Simulation summary

zinc blende SiC, at a pressure of 12 GPa
functional: non-SCC DFTB (tight binding)
enthalpy relative to the P63mc phase (form 1): -8.77 meV atom⁻¹